DFT results

We ran BLYP on LiZrCu4 (F-43m) and found that its lowest optical phonon at the zone centre (negative if imaginary) is 105.2 cm⁻¹. When Hf2SnS4Se2 (P3m1) is calculated with r²SCAN+D3(BJ), the lowest optical phonon at the zone centre (negative if imaginary) is 18.69 cm⁻¹. We ran DFT-PBEsol on YZrB4 (Immm) and found that its lowest optical phonon at the zone centre (negative if imaginary) is 204.1 cm⁻¹, its electron-phonon coupling constant λ is 0.246 and its electrons' mean free path at 300 K is 16.65 nm. We ran PET-OMat-S (machine-learned potential) on CdHgZnSe3 (Cm) and found that its lowest optical phonon at the zone centre (negative if imaginary) is 30.82 cm⁻¹, its mean lattice thermal conductivity at 300 K is 1.865 W/(m K) and its mean lattice thermal conductivity at 300 K with a single isotope of each element is 1.876 W/(m K). When Mg2Nb2Se7 (C2/m) is calculated with DFT-HSE06, the lowest optical phonon at the zone centre (negative if imaginary) is -134.1 cm⁻¹. We ran vdW-DF3-opt1 on GeNH6F (R3m) and found that its lowest optical phonon at the zone centre (negative if imaginary) is -228.4 cm⁻¹. When Ra2ZnSeO6 (Fm-3m) is calculated with DFT (LDA), the lowest optical phonon at the zone centre (negative if imaginary) is 102.6 cm⁻¹. We ran PET-OMat-S (machine-learned potential) on ScPt5P (P4/mmm) and found that its lowest optical phonon at the zone centre (negative if imaginary) is 71.07 cm⁻¹. When As2Sb2S3Te3 (R-3m) is calculated with rVV10, the lowest optical phonon at the zone centre (negative if imaginary) is -129.3 cm⁻¹. When BaCaW2O8 (I-4m2) (on the lattice of BaSrW2O8) is calculated with PET-OMAD-S (machine-learned potential), the lowest optical phonon at the zone centre (negative if imaginary) is -58.15 cm⁻¹. When Sc3Mo (Immm) is calculated with DFT-HSE06, the lowest optical phonon at the zone centre (negative if imaginary) is 41.46 cm⁻¹. When In2GaAlP4 (P3m1) is calculated with GAM, the lowest optical phonon at the zone centre (negative if imaginary) is 51.76 cm⁻¹. When YScCu2 (P4/mmm) is calculated with DFT-HSE06, the lowest optical phonon at the zone centre (negative if imaginary) is 101.4 cm⁻¹. We ran DFT-PBEsol on Pt5Au (P4/mmm) and found that its lowest optical phonon at the zone centre (negative if imaginary) is 48.33 cm⁻¹. When inverse Heusler Mn2FeAl is calculated with DFT-HSE06 (remark: doubtful), the lowest optical phonon at the zone centre (negative if imaginary) is 157.9 cm⁻¹. When SnHg4Se2Te3 (R3m) is calculated with DFT-PBEsol, the lowest optical phonon at the zone centre (negative if imaginary) is 22.33 cm⁻¹. We ran DFT-HSE06 on BaIrRhO6 (P312) (ε_[0001] = +1%, uniaxial) and found that its lowest optical phonon at the zone centre (negative if imaginary) is 77.02 cm⁻¹. We ran DFT-r2SCAN on Mg2ZrO4 (Imma) and found that its lowest optical phonon at the zone centre (negative if imaginary) is 96.18 cm⁻¹, its mean lattice thermal conductivity at 300 K is 14.99 W/(m K) and its mean lattice thermal conductivity at 300 K with a single isotope of each element is 15.34 W/(m K). We ran DFT-r2SCAN on anti-rutile Ti2N and found that its lowest optical phonon at the zone centre (negative if imaginary) is 78.52 cm⁻¹. When BaAgGa3 (I-4m2) (at the lattice parameters of BaMgGa3) is calculated with DFT-HSE06, the lowest optical phonon at the zone centre (negative if imaginary) is 57.11 cm⁻¹. We ran BLYP on Pt2Si (I4/mmm) (under biaxial strain of -1.2% in the (100) plane) and found that its lowest optical phonon at the zone centre (negative if imaginary) is 110.2 cm⁻¹. We ran DFT-r2SCAN on CaYLiS3 (C2/m) and found that its lowest optical phonon at the zone centre (negative if imaginary) is 89.55 cm⁻¹. We ran HISS on Zn3Al (P-6m2) and found that its lowest optical phonon at the zone centre (negative if imaginary) is 45.50 cm⁻¹. When ZrCdGa2 (P4/mmm) (1.5 GPa) is calculated with PET-MAD-S 1.6 (machine-learned potential), the lowest optical phonon at the zone centre (negative if imaginary) is 107.6 cm⁻¹. We ran DFT-PBEsol on TiAgZn (P-6m2) (at the lattice parameters of HfAgZn) and found that its lowest optical phonon at the zone centre (negative if imaginary) is 63.23 cm⁻¹. We ran rVV10 on Bi4Sb2S3 (P-3m1) and found that its lowest optical phonon at the zone centre (negative if imaginary) is -53.43 cm⁻¹. We ran DFT-r2SCAN on K2BaO2 (P-3m1) and found that its lowest optical phonon at the zone centre (negative if imaginary) is 63.03 cm⁻¹. We ran DFT-r2SCAN on SrRuZnH6 (R3m) and found that its lowest optical phonon at the zone centre (negative if imaginary) is 67.48 cm⁻¹. We ran DFT-r2SCAN on Ge3Si3C2 (R3m) and found that its lowest optical phonon at the zone centre (negative if imaginary) is 73.27 cm⁻¹. We ran vdW-DF-cx on hexagonal MoP and found that its lowest optical phonon at the zone centre (negative if imaginary) is 409.9 cm⁻¹. When GaCl (C2/m) is calculated with r²SCAN+D3(BJ), the lowest optical phonon at the zone centre (negative if imaginary) is 59.48 cm⁻¹. We ran PBEsol+D3(BJ) on N (P63/mmc) and found that its lowest optical phonon at the zone centre (negative if imaginary) is -46.60 cm⁻¹.